First-principles data

formula; space group; functional; states at the Fermi level [per eV per atom]
tetragonal Nb₂Rh₃Ta; P4/mmm, No. 123; r2SCAN meta-GGA; 0.76
monoclinic GeIrV₂; P2₁/m, No. 11; r2SCAN meta-GGA; 0.58
tetragonal Nb₈Ni₂PdSb₄; I4̄2m, No. 121; r2SCAN meta-GGA; 0.69
TiCo3Ir2Al2; P-4m2; r2SCAN meta-GGA; 0.28